DFT results

formula & space group & system & method & result \\
\hline
Cd$_{3}$Ru$_{2}$O$_{9}$ & P$\bar{1}$ & - & r²SCAN with independent particles and HSE06's gap & polarization anisotropy of the absorption onset 0.02 eV; IPA optical dielectric constant 7.39; photovoltaic efficiency limit for an absorber thickness of 30 nm 19.0 %; linear absorption coefficient at a wavelength of 589 nm 21.89 per μm \\
NiO (nickelous oxide) & Fm$\bar{3}$m & gap: G0W0, wavelength: 365, period: 100, width: 30, height: 150 & r²SCAN with the gap of VASP's G₀W₀@r²SCAN, with independent particles & n (film, λ = 365 nm) 2.87; imaginary refractive index k of the film at 365 nm 0.00 \\
Zn3TeS2 & Cc & - & r²SCANh & calculated bandgap 2.65 eV \\
V$_{6}$Mo$_{5}$Ir & Immm & - & the Boltzmann equation for a metal (r²SCAN, scaled by Ziman's formula, with PBEsol's spin-orbit correction) & phonon-limited resistivity at 77 K from the Ziman formula (r2SCAN, including any spin-orbit correction) 0.91 μΩ-cm \\